We ran r2SCAN+rVV10 on monoclinic Te4VZr (C2/m, #12) and found that its formation energy per atom is -0.7 eV/atom. We ran r2SCAN+U on rhombohedral BaCo2O8P2 (R-3, #148) and found that its Co local moment is 2.63 μ_B. We ran r²SCAN on monoclinic HO5PSi (C2/c, #15) and found that its average atomic basin volume of hydrogen from Bader analysis is 1.6 Å³, its average atomic basin volume of silicon from Bader analysis is 2.5 Å³, its average atomic basin volume of phosphorus from Bader analysis is 2.6 Å³ and its average atomic basin volume of oxygen from Bader analysis is 12.8 Å³. We ran r2SCAN+U on monoclinic MnO4Ta (P2/c, #13) and found that its Ta NQCC (absolute value) is 1521 MHz and its Ta NQR frequency ν_NQR (highest line) is 321 MHz.